Calculated properties

cerium-doped tetragonal-phase Hf0.5Zr0.5O2 (P42/nmc), doping level 12.5% of cation sites, coherent with the (001) plane of the polar phase at 0% biaxial strain, in its own most stable orientation, one SQS supercell (Hf14Zr14Ce4O64) / r2SCAN+rVV10 / mean biaxial stress (tension positive) 1.2 GPa
Gd-doped wurtzite GaN with Gd on 33.3% of cation sites, (0001) film, equibiaxial strain -3%, one SQS realization, cell contents Ga32Gd16N48 / r2SCAN+rVV10 / mean biaxial stress (tension positive) -6.9 GPa